Simulation summary

Formula & Case & Method & Remark & Harmonic free energy of adsorption at 10 Pa (200 °C) [eV] & Harmonic free energy of adsorption at 10 Pa (300 °C) [eV] & Harmonic free energy of adsorption at 10 Pa (400 °C) [eV] \\
\hline
C2H4 adsorbed on Si-terminated CoSi2(111) & - & rev-vdW-DF2 & this method missed its lab check on binding energies & 0.49 & 0.74 & 1.00 \\
BHCl2 adsorbed on Ir(111) & - & rev-vdW-DF2 & this method missed its lab check on binding energies; some starts fell apart, so it may be short-lived & 0.00 & 0.26 & 0.52 \\
NO/Ru(0001) & - & rev-vdW-DF2 & this method missed its lab check on binding energies & -1.64 & -1.39 & -1.14 \\
cyclo[CH$_{2}$CH$_{2}$CH$_{2}$CH$_{2}$CH$_{2}$CH$_{2}$] surface species on cobalt (0001) & - & rev-vdW-DF2 & this method missed its lab check on binding energies & 0.49 & 0.71 & 0.93 \\
Al(N(CH$_{3}$)$_{2}$)I2 adsorbed at the (110) face of Al$_{3}$Ti with Al termination & - & RPBE//rev-vdW-DF2 & the same calculation in rev-vdW-DF2 missed its lab check on binding energies & 0.13 & 0.43 & 0.72 \\
O$_{2}$* on Si/Ti-terminated Ti$_{5}$Si$_{3}$(0001) & - & r²SCAN+rVV10//rev-vdW-DF2 & the same calculation in rev-vdW-DF2 missed its lab check on binding energies; run without spin, with rev-vdW-DF2's change with spin added; the program warned about an electronic state; some starts fell apart, so it may be short-lived & -1.05 & -0.80 & -0.56 \\
Rh(acac)3 adsorbed on Al/Rh-terminated RhAl(110) & acac: acetylacetonate & rev-vdW-DF2 & this method missed its lab check on binding energies & 0.56 & 0.91 & 1.26 \\
CH$_{3}$F/Mo(321) & - & rev-vdW-DF2 & this method missed its lab check on binding energies & 0.56 & 0.76 & 0.96 \\
C2H6 adsorbed on Si-terminated NbSi2(10-12) & - & rev-vdW-DF2 & this method missed its lab check on binding energies & 0.72 & 0.90 & 1.08 \\
cyclo[CH$_{2}$CH$_{2}$CH$_{2}$CH$_{2}$CH$_{2}$CH$_{2}$CHCH] surface species on rhodium (111) & - & rev-vdW-DF2 & this method missed its lab check on binding energies & -0.34 & -0.07 & 0.21 \\
Al(N(CH3)2)2(EtCp) adsorbed on Al/Ni-terminated NiAl(110) & - & rev-vdW-DF2 & this method missed its lab check on binding energies & -0.86 & -0.51 & -0.16 \\
WO2F adsorbed on Si-terminated tetragonal WSi2(112) & - & optB88-vdW//rev-vdW-DF2 & the same calculation in rev-vdW-DF2 missed its lab check on binding energies & -3.03 & -2.73 & -2.43 \\